DFT results

| compound | space group | system | theory | remark | result |
|---|---|---|---|---|---|
| Ba2SnBi2 | Cmc21 | - | PET-OMat-S (machine-learned potential) | - | formation enthalpy -0.7 eV atom⁻¹ |
| Sr4Ag6AlGa | Fmm2 | - | r2SCAN | - | volume 26 Å³/atom |
| Ba3Mg6Pt3Ag2Au | Fmm2 | under biaxial strain of +3% in the (010) plane, other dimensions fixed | PBEsol | - | E_strain 15.64 meV atom⁻¹; average of the two in-plane principal stresses (tension taken as positive) 3.270 GPa |
| Sc4Bi2SeS | I-4m2 | - | r2SCAN | - | DOS within ~0.2 eV of E_F 0.517 states/eV per atom |
| RbPtO6I | P-31m | - | SevenNet-0 (machine-learned potential) | - | arithmetic mean of the Voigt and Reuss shear moduli 13.97 GPa; Hill-averaged Young's modulus 38.15 GPa; ω_max(Γ) of the simulation cell 625.9 cm^-1; energy relative to the ordered P312 structure 181.4 meV atom⁻¹; Voigt-Reuss-Hill Poisson ratio ν_VRH 0.365; longitudinal sound velocity v_l (polycrystalline) 3.545 km/s |
| CoFe5 | Amm2 | uniaxially strained by +1.6% along [100] | r2SCAN | - | DOS within ~0.2 eV of E_F 0.954 states/eV per atom; degree of spin polarisation around E_F -74.61 %; largest atomic spin magnetic moment 2.613 μB |
| Sn3PbTe4 | Pm-3m | under an applied pressure of 1.5 GPa | HSE06 | doubtful: the gap is so narrow that the bands may be crossed or inverted | calculated band-gap energy 0.0 eV |
| Ti5Fe4Ni | P4/mmm | - | LDA+SOC | - | DOS within ~0.2 eV of E_F 0.789 states/eV per atom |